Computed values

CoNi2AgAl4 (space group P4/mmm), Al_Co^0, 32-atom cell | HSE06 | D(E) averaged from about 0.4 eV below to about 0.4 eV above EF 0.222 states/eV per atom | spin polarization near the Fermi level -20.61 % | total magnetization of the cell 4.515 μB | largest local magnetic moment (spin contribution) 1.441 μB
Hf5Te4 (space group I4/m) | mBEEF | D(E) averaged from about 0.4 eV below to about 0.4 eV above EF 0.562 states/eV per atom
Hf2RuSi2 (space group C2/m), neutral Hf vacancy (16-fold site), 30-atom cell | HSEsol | D(E) averaged from about 0.4 eV below to about 0.4 eV above EF 0.376 states/eV per atom
TiAl3 (space group I4/mmm), vanadium incorporated on the Ti sublattice (site 1 of 2), 25% V | PBEsol | D(E) averaged from about 0.4 eV below to about 0.4 eV above EF 0.437 states/eV per atom
Fe2CoAl4 (space group I4/mmm) | LDA (VWN) (remark: doubtful: the average over energy may be far from the value at the Fermi level itself, and can even change the other way) | D(E) averaged from about 0.4 eV below to about 0.4 eV above EF 0.755 states/eV per atom
Sr5Si2Bi (space group I4/mcm), neutral Bi vacancy, 32-atom cell | LDA | D(E) averaged from about 0.4 eV below to about 0.4 eV above EF 0.430 states/eV per atom
YZnGa2 (space group P4/mmm) | r2SCAN+SOC | D(E) averaged from about 0.4 eV below to about 0.4 eV above EF 0.317 states/eV per atom
Na2TcI6 (space group R-3) | optB86b-vdW | D(E) averaged from about 0.4 eV below to about 0.4 eV above EF 0.843 states/eV per atom
Ir3Ge (space group I4/mcm), Ru substituting for Ir (12-fold site), 4.17% Ru | r²SCAN | D(E) averaged from about 0.4 eV below to about 0.4 eV above EF 0.623 states/eV per atom
Y5Zr3N8 (space group R-3m), neutral N vacancy (next to 3 Y and 3 Zr), 32-atom cell | HSE06 | D(E) averaged from about 0.4 eV below to about 0.4 eV above EF 0.203 states/eV per atom
RuCu4Al5 (space group Cm), Va_Al^0 (next to 5 Al, 4 Cu and 2 Ru), 30-atom cell | r2SCAN+SOC | D(E) averaged from about 0.4 eV below to about 0.4 eV above EF 0.336 states/eV per atom
Sc2Ir (space group Fd-3m), W_Sc (6-fold site), 1 in 16 | optB86b-vdW | D(E) averaged from about 0.4 eV below to about 0.4 eV above EF 0.816 states/eV per atom